DFT results

Crystal & Case & Theory & Remark & Chain tilt angle from the surface normal [degrees] \\
\hline
pristine (110) face of RuO2 & ordered monolayer of the thiol C6H6S (R-SH → RS* + H*, R = phenyl, H* on a surface anion), coverage 2.55 molecules nm⁻², 1 per surface cell & rev-vdW-DF2 & this kind of calculation missed its lab check; r2SCAN+rVV10's magnetism here may be an artefact; such tilts were far too large; without spin, though the layer may be magnetic & 54 \\